Simulation summary

According to r2SCAN, a Pd atom occupying a Ge lattice site (site 1 of 2) in monoclinic ZrTiGe2O8 in P2 (1 of 4 replaced) has a theoretical widest band gap in the vicinity of the Fermi level of 2.114 eV and a theoretical energy gap between occupied and unoccupied states of 2.114 eV.
At the r2SCAN level, triclinic In2Ga4P3As3 in P1 shows a theoretical widest band gap in the vicinity of the Fermi level of 0.597 eV and a theoretical energy gap between occupied and unoccupied states of 0.597 eV.
According to LDA, a P atom occupying a Se lattice site (site 4 of 6) in monoclinic Cu3GaAl2Se6 in C2 (1 of 12 replaced) has a theoretical widest band gap in the vicinity of the Fermi level of 0.865 eV and a theoretical energy gap between occupied and unoccupied states of 0.000 eV.
Experiment gives undoped As2Te3 (amorphous) an optical gap of 0.82 eV (298 K, Tauc extrapolation, optical absorption). At the HSE06+D3(BJ) level, a Si atom occupying an As lattice site in triclinic As2Te3 in P-1 (1 of 14 replaced) shows a theoretical widest band gap in the vicinity of the Fermi level of 0.387 eV and a theoretical energy gap between occupied and unoccupied states of 0.000 eV.
When Mg0.5Zn0.5O (alloy) is measured, the band gap is 4.5 eV (film, metastable solid solution). At the r2SCAN level, tetragonal MgZnO2 in P-421m shows a theoretical widest band gap in the vicinity of the Fermi level of 2.401 eV and a theoretical energy gap between occupied and unoccupied states of 2.401 eV.
At the HSE06 level, a Cd atom occupying an In lattice site (site 2 of 4) in monoclinic In4AlPSb4 in Cm (1 of 12 replaced) shows a theoretical widest band gap in the vicinity of the Fermi level of 0.679 eV and a theoretical energy gap between occupied and unoccupied states of 0.000 eV.
At the HSE06 level, a Co atom occupying a Li lattice site in monoclinic LiCaGaN2 in P21/c (doped with 25% cobalt) shows a theoretical widest band gap in the vicinity of the Fermi level of 1.834 eV, a theoretical energy gap between occupied and unoccupied states of 1.834 eV, a net spin magnetic moment per cell of 2 μB and a largest on-site spin moment of 1.819 μB.
According to RS-DDH, a Zn atom occupying a Cd lattice site (next to 4 Te) in trigonal PbCd2STe2 in P3m1 (1 of 8 replaced) has a theoretical widest band gap in the vicinity of the Fermi level of 1.753 eV and a theoretical energy gap between occupied and unoccupied states of 1.753 eV.